{"compound": "TS3 for H₂O₂ oxidation of the In–P bond in In(OH)₂(H₂O)–PH₂, an InP cluster model, in aqueous solution", "system": "3 further explicit waters, etchant at 1 mol/L, multistep oxidation; at this point: In-O forms and 2 H transfers", "method": "ωB97M-V/SMD//B3LYP-D4", "In-P Wiberg bond order (bond to the leaving group)": 0.68, "intrinsic atomic orbital charge on the central In [e]": 1.36, "intrinsic atomic orbital charge on the leaving P [e]": 0.86, "In-O Wiberg bond order (forming bond)": 0.16}